A 2D sheet of In3GaSe4 [Cm] (2-layer) was studied in PBE+D3(BJ), where its avg. NN distance r_NN equals 2.588 angstrom, its thickness t measured between outermost atomic centres equals 13.62 angstrom and its mean interlayer distance equals 8.256 angstrom. Within vdW-DF-C09, the neutral oxygen vacancy (site 2 of 4) in KLaTi2O6 [Cm] (calculated in a cell of 30 atoms) (remark: doubtful: the moment doesn't fit the electron count, so bands are partly filled on this k-mesh) is found to have a net spin magnetization integrated over the cell of 1.25 μ_B and a largest single-site spin moment (m_max) of 0.172 μ_B. The (11-20) surface of PtCoO2 [R-3m] (8.4 Å film) was studied in DFT (PBEsol), where its avg. NN distance r_NN equals 1.890 angstrom, its film thickness (nucleus to nucleus) equals 7.001 angstrom and its shortest nearest-neighbor distance equals 1.836 angstrom. A neutral tin-on-germanium antisite in Sn2GeSiO8 [P2] (48-atom cell, chemical potentials of the pure elements) was studied in r2SCAN meta-GGA, where its ΔE_f equals 0.53 eV.